Computed values

rhombohedral NaInO2 in R-3m, #166 was studied in r2SCAN meta-GGA, where its pressure coefficient of the mean refractive index equals -1.80 10⁻³ per GPa, its max. stress optical coefficient (SOC) equals 3.59 per TPa and its maximum acousto-optic figure of merit M_2 for longitudinal waves equals 1.70 10⁻¹⁵ s³/kg.